Simulation summary

magnesium aluminum oxide spinel, temperature: 600
functional: Boltzmann equation in r²SCAN
average lattice thermal conductivity at 600 K (r2SCAN): 15.4 W/(m·K)
lowest principal lattice thermal conductivity at 600 K from the phonon Boltzmann equation with r2SCAN force constants: 15.42 W/(m·K)
max-to-min anisotropy ratio of the phonon thermal conductivity at 600 K from r²SCAN BTE calculations: 1.00
mean phonon Γ/ω at 600 K (r2SCAN BTE): 1.90 %
relative coherence contribution to the lattice thermal conductivity at 600 K (BTE, r2SCAN): 9.00 %